Cu_6 on bare Ge(100)-p(2×2) featuring buckled surface dimers, no passivation (lowest form found, unreacted with the surface) was studied in r2SCAN+rVV10 (remark: this method missed its lab check; includes a change of depth between the clusters; rests on an intact structure that is metastable against reacting with the surface), where its energy cost of dividing into two surface-bound clusters with 4 and 2 atoms equals 0.13 eV and its energy cost of dividing into two surface-bound clusters with 3 and 3 atoms equals 0.54 eV.